Simulation summary

Task: estimate the LAK with a full core hole on r2SCAN geometries result for an O atom (neighbours Ga at 1.80 Å (which has 4 O), Zn at 1.99 Å (4 O), In at 2.16 Å (6 O)) in amorphous InGaZnO4 (cooled at 3 K/ps) (defect-free, quenched sample 2, 1 eV broadening, energy scale calibrated to ZnO's measured peak) (remark: such values missed their lab check; a learned potential made the glass).
Answer: oxygen K-edge photoabsorption onset (defined by σ reaching 0.25 Mb) 532.07 eV, centre of gravity of the oxygen K-edge X-ray absorption spectrum over 528–548 eV 538.47 eV, O K-edge XAS peak position (1st of 3 peaks) 533.9 eV, absorption peak position E_peak at the O K edge (peak 2 of 3) 537.7 eV and oxygen K-edge NEXAFS peak position (3rd peak out of 3) 546.3 eV

Q: What does r2SCAN+rVV10 give for an N atom (in C2H8N, which has no bond to the surface; bonded to 2 H and 2 C; donating 2 H bonds to O) of reacted HNMe2 (turned into C2H8N (with H from the slab, with no bond to the surface)) on TiN(111), with a full layer of O in the places of the next N, and H on one O in three (coverage 1.08 per nm²) (remark: an idealized termination; other products may be lower)?
A: The smallest bonded N–H distance is 1.05 Å, the largest bonded N–H distance is 1.07 Å, the bond distance R(N–C) is 1.47 Å, the shortest donated H···O hydrogen-bond length is 1.56 Å and the perpendicular height above the outermost heavy atom of the adsorbate-free substrate is 2.1 Å.

Q: What does r2SCAN+rVV10 give for Cu(111) with one in four surface atoms substituted by Co (remark: the added element's arrangement is assumed)?
A: The vacuum work function is 4.96 eV.

Q: What does HSE06-D3//r2SCAN+rVV10 give for acetylacetone (enol) adsorbed on Si(100)-(2×1), with one OH and one H on each dimer, and every OH on the same side of the row (adsorbed as the whole molecule, 0.85 per square nanometre) (remark: not checked against measurements; at best metastable, as a reacted form is lower in r2SCAN+rVV10)?
A: The adsorption energy (negative if bound) is -0.70 eV.